amorphous SiO$_{2}$ with 4.1×10¹⁴ OH/cm², reaction O-H* + HfCl4 → O-HfCl3* + HCl at a full inhibitor layer of 1,2,4-triazole (bound by triazole + OH* → C2H2N3* + H2O; 3.4 per nm²), less one molecule per cell,, 1.45 nm² of surface per supercell
functional: ωB97M-V//r²SCAN+rVV10
remark: not checked against measurements; one patch of a glass that a learned potential made; the slab has a lower form
saddle-point energy relative to the isolated reactants: -1.03 eV
energy barrier with respect to the adsorbed state: 0.78 eV
transition-state energy difference between the inhibited and uninhibited surfaces (inhibited − uninhibited, each at its best site): -0.32 eV
energy of the adsorbed products relative to the separated reactants: -1.67 eV
net reaction energy with reactants and products at infinite separation: -1.25 eV